DFT results

## TaN [P-62m], (10-10) surface, 11.9 Å film
DFT (LDA) results
avg. NN distance r_NN: 2.061 Å
distance between the top and bottom atomic planes of the slab: 10.06 Å
separation of the closest pair of atoms: 2.024 Å

## NbW2Si6 [C2/m, #12], (100) slab, 8.0 Å film
DFT-PBE results
avg. NN distance r_NN: 2.562 Å
distance between the top and bottom atomic planes of the slab: 6.456 Å
separation of the closest pair of atoms: 2.521 Å

## ZrSn2S6 [C2/m, #12], ultrathin sheet, 1 layer
r2SCAN+D3(BJ) results
avg. NN distance r_NN: 2.561 Å
separation of the outermost nuclei along the surface normal: 2.950 Å
a: 3.659 Å
unit-cell edge length b: 19.13 Å

## As [Cmce, #64], ultrathin sheet, 3 layers
PBE+D3(BJ) results
avg. NN distance r_NN: 2.484 Å
separation of the outermost nuclei along the surface normal: 13.27 Å
mean interlayer spacing ⟨d⟩: 5.418 Å

## 1T-PtTe2, (11-20) slab, 10.1 Å film
DFT-PBEsol results
avg. NN distance r_NN: 2.602 Å
distance between the top and bottom atomic planes of the slab: 7.942 Å
separation of the closest pair of atoms: 2.581 Å

## Re2C [P6_3/mmc, #194], (10-10) slab, 9.9 Å film
DFT-PBE results
avg. NN distance r_NN: 2.124 Å
distance between the top and bottom atomic planes of the slab: 8.010 Å
separation of the closest pair of atoms: 2.081 Å

## ferroelectric NaNO2, (010) slab, 10.8 Å film
DFT-r2SCAN results
avg. NN distance r_NN: 1.535 Å
distance between the top and bottom atomic planes of the slab: 10.19 Å
separation of the closest pair of atoms: 1.242 Å

## Pt3S2Se4 [C2/m, #12], ultrathin sheet, 1 layer
rev-vdW-DF2 results
avg. NN distance r_NN: 2.451 Å
separation of the outermost nuclei along the surface normal: 2.883 Å
a: 3.649 Å
unit-cell edge length b: 18.98 Å

## WMo [Cmmm], (100) surface, 9.5 Å film
DFT-PBE results
avg. NN distance r_NN: 2.662 Å
distance between the top and bottom atomic planes of the slab: 7.638 Å
separation of the closest pair of atoms: 2.630 Å

## CdSiNSb [P3m1, #156], (11-20) slab, 3.9 Å film
DFT-r2SCAN results
avg. NN distance r_NN: 1.984 Å
distance between the top and bottom atomic planes of the slab: 3.091 Å
separation of the closest pair of atoms: 1.615 Å

## In2Ga [I4/mmm], (001) surface, 6.3 Å film
DFT-PBEsol results
avg. NN distance r_NN: 3.054 Å
distance between the top and bottom atomic planes of the slab: 4.037 Å
separation of the closest pair of atoms: 3.054 Å

## marcasite LiO2 [Pnnm], (001) surface, 3.9 Å film
DFT-PBE results
avg. NN distance r_NN: 1.558 Å
distance between the top and bottom atomic planes of the slab: 2.311 Å
separation of the closest pair of atoms: 1.318 Å

## CuSnO2 [P4mm, #99], ultrathin sheet, 3 layers
PBE+D3(BJ) results
avg. NN distance r_NN: 2.030 Å
separation of the outermost nuclei along the surface normal: 9.936 Å
mean interlayer spacing ⟨d⟩: 4.205 Å

## Ga3PAs2 [P6_3mc, #186], (10-10) slab, 6.8 Å film
DFT-PBEsol results
avg. NN distance r_NN: 2.367 Å
distance between the top and bottom atomic planes of the slab: 5.178 Å
separation of the closest pair of atoms: 2.264 Å

## MgHg3ZnTe5 [Imm2, #44], (100) slab, 6.8 Å film
DFT-PBEsol results
avg. NN distance r_NN: 2.722 Å
distance between the top and bottom atomic planes of the slab: 5.101 Å
separation of the closest pair of atoms: 2.593 Å

## ilmenite ZnSnO3, (0001) slab, 9.4 Å film
DFT-PBEsol results
avg. NN distance r_NN: 1.975 Å
distance between the top and bottom atomic planes of the slab: 7.257 Å
separation of the closest pair of atoms: 1.886 Å

## SrCuFeO3 [Amm2, #38], (010) slab, 5.9 Å film
DFT-PBEsol results
avg. NN distance r_NN: 1.948 Å
distance between the top and bottom atomic planes of the slab: 4.246 Å
separation of the closest pair of atoms: 1.762 Å

## KVSe2 [C2/c, #15], (001) slab, 7.8 Å film
DFT-PBEsol results
avg. NN distance r_NN: 2.529 Å
distance between the top and bottom atomic planes of the slab: 6.269 Å
separation of the closest pair of atoms: 2.238 Å

## YB6 [Pm-3m, #221], (111) slab, 7.0 Å film
DFT (LDA) results
avg. NN distance r_NN: 1.775 Å
distance between the top and bottom atomic planes of the slab: 5.434 Å
separation of the closest pair of atoms: 1.597 Å

## ZrTi2N3 [P-3m1, #164], (10-10) slab, 8.0 Å film
DFT-r2SCAN results
avg. NN distance r_NN: 2.030 Å
distance between the top and bottom atomic planes of the slab: 6.812 Å
separation of the closest pair of atoms: 1.947 Å

## graphite (C) [P6_3/mmc, #194], ultrathin sheet, 2 layers
rev-vdW-DF2 results
avg. NN distance r_NN: 1.423 Å
separation of the outermost nuclei along the surface normal: 3.368 Å
mean interlayer spacing ⟨d⟩: 3.367 Å

## Ti3SeS2 [Cm, #8], (010) slab, 8.2 Å film
DFT-PBEsol results
avg. NN distance r_NN: 2.419 Å
distance between the top and bottom atomic planes of the slab: 7.314 Å
separation of the closest pair of atoms: 2.338 Å

## NiAs-type PtBi, (11-20) slab, 6.5 Å film
DFT-PBEsol results
avg. NN distance r_NN: 2.764 Å
distance between the top and bottom atomic planes of the slab: 4.367 Å
separation of the closest pair of atoms: 2.738 Å

## fluorite-type CoSi2, (311) slab, 6.4 Å film
DFT-PBEsol results
avg. NN distance r_NN: 2.278 Å
distance between the top and bottom atomic planes of the slab: 5.230 Å
separation of the closest pair of atoms: 2.229 Å